Computed values

We ran r2SCAN+rVV10 on CoSi2(111) with Si–Co–Si trilayer termination and 3.6 Cl atoms nm⁻² adsorbed on the initially clean surface (simulation cell with a 1.10 nm² cross-section parallel to the surface) (remark: from a provisional projection) and found that its bond-averaged Cl-Si ICOHP for added Cl atoms with Si coordination number 1 is -6.95 eV and its avg. Cl-Si bond order from ICOBI, added Cl on 1 Si is 0.85.